HgZn$_{2}$SbI$_{3}$ [No. 6] was studied in PET-OMAD-S (machine-learned potential), where its shear modulus (Hill average) equals 6.14 GPa, its Young's modulus (Hill average) equals 16.23 GPa, its Poisson's ratio (Hill average) equals 0.321, its longitudinal speed of sound in a polycrystal equals 2.081 km/s, its transverse speed of sound in a polycrystal equals 1.068 km/s and its elastic Debye temperature equals 107.1 K.